Calculated properties

Q: What does HSE06//r2SCAN+rVV10 give for the reaction O(surface) + 2 HF(g) → 2 F(surface) + H2O(g) on initially bare wurtzite ZnO(10-10) with 0.7 O per 100 Å² each replaced by 2 F (A = 1.34 nm² per surface cell) (remark: not checked against measurements)?
A: The average ΔE of reaction over the coverage range from zero to the present coverage is -1.54 eV.

Q: What does ωB97X-D3(BJ) give for gaseous SnF2Br2⁺ (doublet, cation of: dibromodifluorotin)?
A: The ZPVE is 0.156 eV, the lowest harmonic frequency is 78 1/cm and the highest harmonic vibrational frequency is 730 1/cm.

Q: What does ωB97M-V//ωB97X-D3(BJ) give for dissociative ionization of gas-phase GeFI2 by electron impact to give GeI2⁺ + F + 2e⁻ (remark: not checked against measurements)?
A: The minimum energy thermochemically required for the reaction at 0 K is 12.41 eV.

Task: estimate the B2GP-PLYP-D3(BJ)//ωB97X-D3(BJ) result for the gas-phase dissociative ionization e⁻ + Co(CO)2(NO)(CNMe) → Co(CO)(NO)(CNMe) + CO⁺ + 2 e⁻ (CNMe: methyl isocyanide) (remark: not checked against measurements).
Answer: minimum energy thermochemically required for the reaction at 0 K 15.57 eV

Q: What does r2SCAN-D4//PBE0-D3(BJ) give for the gas-phase reaction Rh(C5Me5)(CO)2 + NH3 → Rh(NH2)(CO)2 + C5Me5H (remark: not checked against measurements; the saddle lies below the separated products; the barrier from the reactants' complex may be much higher)?
A: The HTS − ΣH(separated reactants) at 298 K, one step is 123.4 kJ/mol.

Q: What does DD-PBE0 on HSE06 geometries give for a Ga monovacancy neighboring Sn incorporated on the Ga sublattice (V(Ga)–Sn(Ga)) in GaN (charge -1, spin 1/2, about C1 symmetry, nucleus: Sn with 4 N at 1.96 to 2.11 Å, part of the defect, 4.63 Å from the atom with the most spin)?
A: The Voronoi atomic spin population ρ is 0.000 electrons.

Task: estimate the r2SCAN result for an O atom (bonded to 4 In; 3.18 Å from the defect) at an O vacancy holding one H (charge -1; as H on metal; the missing O was bonded to 1 In and 2 Zn; nearest metals Zn at 1.9 Å, In at 2.2 Å, Zn at 2.4 Å, Ga at 3.0 Å and Zn at 3.5 Å) in amorphous InGaZnO4 (remark: not checked against measurements; a learned potential made the glass; metals trap two of the electrons, and in HSE06 such forms are almost never as stable as charge +1; without the cell's charged background, about 0.2 eV higher per unit of positive charge; with the core hole its sign may differ).
Answer: O 1s XPS binding energy shift (initial-state approximation) referenced to the mean of all O sites in the defect-free film 0.06 eV and initial-state ΔBE(O 1s) vs. the same atom without the defect 0.06 eV

Q: What does r2SCAN+rVV10 give for the reaction Si-O + HCl → Si-Cl + H-O of one molecule with one Si-O bond in amorphous SiO2 (at one 1.61 Å bond picked as typical, with the attacked Si bonded to 4 O, and the leaving O to 2 Si at an angle of 158° to the bond) (remark: this method missed its lab check on reaction energies; a learned potential made the glass)?
A: The ΔE_rxn (vs. free molecule + empty glass, negative = favourable) is 1.03 eV.